{"compound": "single aluminum adatom on copper (100) subjected to 1.5% in-plane biaxial compression", "method": "RPBE", "remark": "the same calculation in r2SCAN+rVV10 missed its lab check on metal adatoms", "adatom binding energy relative to the free atom (negative = bound) [eV]": -3.008}
{"compound": "single silver adatom on ruthenium (0001) subjected to 1.5% in-plane biaxial compression", "method": "r2SCAN+rVV10", "remark": "this method missed its lab check on metal adatoms; the program warned about an electronic state", "adatom binding energy relative to the free atom (negative = bound) [eV]": -2.996}
{"compound": "isolated Sb adatom on Rh(110)", "method": "RPBE", "remark": "not checked against measurements", "adatom binding energy relative to the free atom (negative = bound) [eV]": -4.582}
{"compound": "a single Ru adatom on Pt(111) with a quarter monolayer of Cl", "method": "GGA-PBEsol", "remark": "the same calculation in r2SCAN+rVV10 missed its lab check on metal adatoms; a lower site may have been missed; the adatom is metastable, as it's lower once it enters or rearranges the surface; functionals disagree on its spin; the clean slab's structure differs between functionals; the added element's arrangement is assumed", "adatom binding energy relative to the free atom (negative = bound) [eV]": -6.915}